First-principles data

When the complex formed by a H interstitial defect and a F interstitial defect (H_i–F_i) in cubic In2O3 (charge 0, C1 symmetry, local vibrational mode: the 4th highest of 6, mostly of atoms other than the defect's H and F) is calculated with r²SCAN (remark: its lab check passed, but had no case like this), the harmonic vibrational frequency is 689 1/cm and the harmonic frequency ω with an O atom 2.44 Å away from the defect's F labeled as ¹⁸O instead of ¹⁶O is 664 1/cm. When the complex formed by a C-for-O substitution and a C-for-O substitution (C_O–C_O) in corundum (Al2O3) (charge -1, C1 symmetry, local vibrational mode: the highest of 2) is calculated with r²SCAN (remark: its lab check passed, but had no case like this), the harmonic vibrational frequency is 987 1/cm and the ω_harm (both defect ¹²C → ¹³C) is 958 1/cm. We ran r²SCAN+rVV10 on a gain peak (mostly the symmetric Si-H stretch of SiH3 bonded to Ge) in the infrared difference spectrum (after less before, reacting groups only, field normal to the surface, 20 cm-1 line width) of the step Si2H6(g) → SiH3* + SiH3* (at neighbouring atoms of two dimers in one row (bare Ge and bare Ge)) on otherwise H-covered Si(001)-2×1 (2.4 nm² cell) (remark: the product may have lower forms) and found that its harmonic frequency is 2200 1/cm. We ran RPBE at r²SCAN's lattice on B on Si's site next to Si on N's site in beta-Si3N4 (P63/m) (charge +2, C1 symmetry, local vibrational mode: the highest of 2, mainly a stretch of N-B) and found that its harmonic vibrational frequency is 1255 1/cm.